Computed values

| Compound | System | Functional | Remark | Bader charge on the reacting O atom in the transition state [e] | Bader charge on the reacting H atom in the transition state [e] | Bader charge on the reacting Ga atom in the transition state [e] | Bader charge on the reacting C atom in the transition state [e] |
|---|---|---|---|---|---|---|---|
| amorphous SiO2 surface bearing 4.1 OH groups per nm² | reaction O-H* + O-GaMe2* → (O)2GaMe* + CH4 (later ligand exchange; following O-H* + GaMe3 → O-GaMe2* + CH4; the grafted Ga is bonded to one O and one OH of the surface), 1.45 nm² cell | r²SCAN+rVV10 | one patch of a glass that a learned potential made | -1.49 | 0.49 | 1.65 | -0.52 |